1. low-density a-InGaZnO4 (ρ = 5.53 g/cm³), O atom (bonded to 1 In, 1 Ga and 2 Zn; 3.08 Å from the defect) at an O vacancy holding one H (charge +1; as H on metal; the missing O was bonded to 2 In, 1 Ga and 1 Zn; nearest metals Ga at 1.7 Å, Zn at 2.0 Å, In at 2.6 Å, In at 2.9 Å and Ga at 3.2 Å): r2SCAN (remark: not checked against measurements; a learned potential made the glass; without the cell's charged background, about 0.2 eV higher per unit of positive charge; with the core hole its sign may differ) O 1s BE shift (initial state only) vs. mean O BE of the defect-free film 0.65 eV, initial-state ΔBE(O 1s) vs. the same atom without the defect 0.11 eV